Within r2SCAN ΔSCF on r2SCAN+rVV10 geometries, a surface Zr atom (bonded to 6 O, and to O of the adsorbate; 1.8 Å below the adsorbate-free surface's top heavy atom) beside reacted H2O2 (split into HO2 (on Zr) and H (on O)) on monoclinic ZrO<sub>2</sub>(-111) hydroxylated to 4.5 bridged OH groups/nm² (at a coverage of 0.75/nm²) (remark: its lab check passed, but had no case like this; other products may be lower; less sure for a transition metal in a compound) is found to have a binding energy offset of the zirconium 3d5/2 photoemission peak from the substrate's own peak of -0.01 eV, a ΔBE_initial(Zr 3d5/2) vs. substrate peak of -0.08 eV and a final-state component of the Zr 3d5/2 CLS (referenced to the substrate line) of 0.07 eV.